Calculated properties

RPA@r2SCAN gives Li4SrP2 (Cmmm) a formation energy of -0.68 eV/atom.
r²SCAN predicts that BiSn3Cu4Ba2 (P-4m2) has a formation energy of -0.34 eV/atom.